formula & space group & case & functional & calculated band gap [eV] \\
\hline
Cr$_{7}$V & I4/mmm, no. 139 & 4 GPa & HISS & 0.0 \\
SnHgLi$_{2}$S$_{2}$Te$_{2}$ & Fmm2, no. 42 & - & HSE06 hybrid DFT & 1.1 \\